C16H10ZnN4O2 in P-1, +1.2% uniaxial strain along [100] by RS-DDH → calculated smallest direct gap 4.651 eV
CdH12TeO9 in R3 by HSE06 → calculated smallest direct gap 5.920 eV